Calculated properties

Within RPBE//r2SCAN+rVV10, the reaction Mo(CO)6 → Mo(CO)5* + CO on TiN(111), with a full layer of NH in the places of the next N (0.93 nm² cell) (remark: not checked against measurements) is found to have a reaction energy (from the separated reactants to the adsorbed products) of 1.54 eV, a reaction energy (from the separated reactants to the separated products) of 1.50 eV and a desorption energy of the gaseous product of -0.04 eV.
Within transition-state theory on optB88-vdW//r2SCAN+rVV10, the reaction O-H* + HfCp(OMe)3 → O-Hf(C5H5)(OMe)2* + MeOH (HfCp(OMe)3 = (cyclopentadienyl)trimethoxohafnium) at a full inhibitor layer of acetic acid (bound by AcOH + OH* → C2H3O2* + H2O; 6.7 per nm²), less one molecule per cell, on amorphous HfO2 with 6.7 OH/nm² (at a gas pressure of 10 Pa, in a 1.19 nm² simulation cell) (remark: not checked against measurements; a spectator ligand has slipped on or left its metal; an unconfirmed saddle; one patch of a glass that a learned potential made; other bonds change too; with estimated vibrations) is found to have a log10 of the net rate per site in s⁻¹, ignoring competing reactions (150 °C) of -4.3, a log10 of the net rate per site in s⁻¹, ignoring competing reactions (250 °C) of -4.9 and a log10 of the net rate per site in s⁻¹, ignoring competing reactions (350 °C) of -5.3.
Within ωB97M-V//r2SCAN+rVV10, the reaction O-H* + HfCp(NMe2)3 → O-Hf(C5H5)(NMe2)2* + HNMe2 (HfCp(NMe2)3 = (cyclopentadienyl)tris(dimethylamido)hafnium) at a full inhibitor layer of CF3COOH (bound by CF3COOH + OH* → C2O2F3* + H2O; 3.4 per nm²), less one molecule per cell, on amorphous SiO2 with 4.1 OH/nm² (A = 1.45 nm² per cell) (remark: not checked against measurements; one patch of a glass that a learned potential made; the slab has a lower form) is found to have a transition-state energy (relative to the separated reactants) of -0.84 eV, a shift of the transition-state energy by the inhibitor (inhibited less uninhibited surface, each at its best site) of 0.87 eV, a reaction energy (from the separated reactants to the adsorbed products) of -1.47 eV and a reaction energy (from the separated reactants to the separated products) of -1.11 eV.
The reaction [C6H6N]* + MoCp2H2 → H* + [C6H6N]MoH(C5H5)2* (MoCp2H2 = bis(cyclopentadienyl)dihydridomolybdenum) at a full inhibitor layer of aniline (bound by aniline → C6H6N* + ½ H2; 2.7 per nm²) on clean W(110) (A = 1.48 nm² per cell) was studied in rev-vdW-DF2//r2SCAN+rVV10 (remark: not checked against measurements), where its reaction energy (from the separated reactants to the adsorbed products) equals -0.22 eV.
The reaction Hf(MeCp)2Me2 → Hf(MeCp)Me2* + MeCp* (Hf(MeCp)2Me2 = dimethylbis(methylcyclopentadienyl)hafnium) on clean Cu(111) (A = 1.48 nm² per cell) was studied in r2SCAN+rVV10 (remark: this method missed its lab check on barriers; the saddle may be that of another motion), where its activation barrier (from the adsorbed state) equals 1.27 eV and its transition-state energy (relative to the separated reactants) equals 0.12 eV.
Within transition-state theory on r2SCAN+rVV10, the reaction Ru(tmm)(CO)3 → C7H5O3Ru* + H* (by C-H scission; Ru(tmm)(CO)3 = tricarbonyl(trimethylenemethane)ruthenium) at a full inhibitor layer of FC6H4NH2 (bound by FC6H4NH2 → C6H5NF* + ½ H2; 2.5 per nm²) on clean Ru(0001) (at a gas pressure of 10 Pa, in a 1.57 nm² simulation cell) (remark: not checked against measurements; from a constrained structure, not a true saddle; the top may be a constrained point on the way into the layer; with estimated vibrations) is found to have a Arrhenius activation energy of the reaction from the adsorbed state (250 °C) of 1.42 eV, a log10 of the prefactor of the reaction from the adsorbed state in s⁻¹ (250 °C) of 12.5, a log10 of the rate constant of the reaction from the adsorbed state in s⁻¹ (250 °C) of -1.2, a log10 of the reverse rate constant in s⁻¹ (250 °C) of 5.8 and a log10 of the reaction probability per collision (250 °C) of -13.0.